Simulation summary

With DFT (PBEsol), we obtain for Ru₂CoNi₂Si₁₀ in No. 160 (at 4 GPa) a DOS within ~0.4 eV of E_F of 0.329 states/eV per atom.

Calculations on a freestanding sheet of CdI₂ (+3% biaxial strain in its plane) with DFT-LDA yield an EA of 4.13 eV.

Calculations on a sheet of MnLa2Se2Te2 with DFT (PBE) yield a magnetization M of 0.71 μ_B/atom.

With SevenNet-l3i5 (machine-learned potential), we obtain for Ba₂NbSnO₆ in No. 123 a ΔE_f of -2.47 eV atom⁻¹.

With HSE06+D3(BJ), we obtain for HgCdC₂O₆ in No. 148 (+4.5% biaxial strain in the (0001) plane) a calculated E_gap of 2.77 eV.

With DFT (PBEsol), we obtain for In₄GaAs₃Sb₂ in No. 8 (-0.8% biaxial strain in the (010) plane) a volume of 29.1 A^3/atom.

With GFN1-xTB (tight binding), we obtain for GaAlP₂ in No. 115 (+1.5% uniaxial strain along [100]) a ΔE vs. the undeformed cell of 1.507 meV atom⁻¹ and a uniaxial stress (tension positive) of 1.464 GPa.

Calculations on ZrTiN₂ in No. 166 (on the lattice of ZrMoN2) with DFT (PBE) yield a calculated E_gap of 0.00 eV.